CSi9 (space group #119) by r2SCAN meta-GGA → density of states N(E) averaged over approximately EF ± 0.4 eV 0.040 states/eV per atom
Ti5Ge3 (space group #193), H_i^0, supercell of 32 atoms by DFT (PBEsol) → density of states N(E) averaged over approximately EF ± 0.4 eV 0.815 states/eV per atom
SnSi4C5 (space group Cm), neutral Si vacancy (site 3 of 4), 30-atom cell by HSE06+D3(BJ) (remark: doubtful) → calculated largest eigenvalue gap in the neighborhood of the Fermi level 0.962 eV, M_tot per cell 0.000 μB
TiO2 (space group #152) by r2SCAN meta-GGA → a 5.710 angstrom, c 6.273 angstrom
LaAl2GaO6 (space group #146) by GW (G0W0 from PBE) → calculated band gap 5.87 eV
NbAl (space group #187) by DFT (PBEsol) → calculated band gap 0.00 eV
Cu3Au-type Cu3Pt by DFT-LDA → V/N 11.9 Å³ per atom
Sb4Te5S, sheet by DFT (PBE) → enthalpy of mixing from the two-dimensional end members Sb2Te3 and Sb2S3 of the same structure type 13.18 meV atom⁻¹
MnPS3, sheet by DFT (PBEsol) → largest atomic spin magnetic moment 4.242 μB
TaNbMoCo9 (space group #160) by DFT (PBE) (remark: doubtful: it includes the strain energy of another functional's geometry) → excess enthalpy over a mechanical mixture of R3m Ta2MoCo9 and R3m Nb2MoCo9 0.179 meV atom⁻¹
PtCuAl4 (space group I422), Sn substituting for Al, 1 in 16 by DFT (PBEsol) → a 6.131 angstrom, c 4.984 angstrom, average bond length at the dopant site (15 nearest neighbors) 3.046 angstrom, lattice volume change on a per-atom basis 1.920 %
PtPdMg2 (space group C2/m), (010) surface, 7.5 Å film by DFT (PBE) → density of states N(E) averaged over approximately EF ± 0.2 eV 0.412 states/eV per atom
GeSb2SeTe3 (space group #160), two-dimensional structure, 2-layer-thick film by DFT-LDA → cleaving energy 0.53 J/m²
ordered W0.5Mo0.5S2 (space group #51), Va_S^0 (next to 1 Mo and 2 W), 24-atom simulation cell, with respect to the elemental phases by r2SCAN+D3(BJ) → defect formation enthalpy ΔHf 3.50 eV
Hf2Si (space group #140), (1 0 1)-oriented surface, d_slab = 8.0 Å by DFT-LDA → E_vac − EF 3.74 eV
ZrO2 (space group #137), (1 0 0)-oriented surface, d_slab = 10.7 Å by HSE06@PBE → VBM depth below vacuum 6.80 eV
Li4Zn4AsP3 (space group #215), C_As, 1/4 substitution by PBE+D3(BJ) → calculated largest eigenvalue gap in the neighborhood of the Fermi level 1.177 eV, calculated HOMO-LUMO energy gap ΔEHL 0.000 eV
tetragonal SiS2, (1 1 0)-oriented surface, d_slab = 7.8 Å by DFT (PBEsol) → surface energy 0.70 J/m²
In2NAs (space group #160), C_N, at a (0001) biaxial strain of -2% (ordered structure's axes), site fraction 1/7 by DFT (PBE) → a 3.847 angstrom, c 20.38 angstrom, average bond length at the dopant site (4 nearest neighbors) 2.251 angstrom, lattice volume change on a per-atom basis 0.511 %
Cs6O2ICl (space group #187) by PBE+D3 → electron effective mass m* 0.37 m₀
ferroelectric LiNbO3 (space group R3c) by DFT (PBEsol) → static dielectric constant 38.4 [lab value: static permittivity = 28 (single crystal, along polar axis)]
Fe2Ni (space group #164) by DFT-LDA → magnetization M 1.86 μ_B/atom
MgZnSi2As4 (space group I-4), Ga substituting for Si (site 1 of 2), 12.5% Ga by r2SCAN meta-GGA → a 5.712 angstrom, c 11.08 angstrom, average bond length at the dopant site (4 nearest neighbors) 2.441 angstrom, lattice volume change on a per-atom basis 0.675 %
quartz (SiO2) (space group #154), (0001)-oriented surface, d_slab = 5.5 Å by DFT (PBEsol) → VBM depth below vacuum 8.27 eV [lab value: SiO2 (amorphous): ionisation energy = 9.4 eV]
Sn3Ge2SiN8 (space group #44), Ga_Ge, 1/4 substitution by r2SCAN meta-GGA → substitution energy 0.53 eV
TiWNi4 (space group #12), (1 0 0)-oriented surface, d_slab = 7.8 Å by DFT (PBE) → calculated band gap 0.00 eV
LaSc (space group #123) by DFT-LDA → V/N 27.4 Å³ per atom
NbMoCN (space group #186) by DFT (PBE) → E_f -0.53 eV atom⁻¹
NbWS2Se2 (space group #156), Sb_Se (next to 3 Nb), 1/8 substitution by DFT-LDA (remark: doubtful: it includes the strain energy of another functional's geometry) → substitution energy 1.46 eV
FeAsCl (space group Pmn21), (010) surface, 17.2 Å film by DFT (PBEsol) (remark: doubtful) → surface energy 1.80 J/m²
1T-HfSe2 by r2SCAN+rVV10 (remark: doubtful: it includes the strain energy of another functional's geometry) → E_f -1.55 eV atom⁻¹
GeSb2Se4, two-dimensional structure by r2SCAN meta-GGA (remark: doubtful) → VBM depth below vacuum 4.92 eV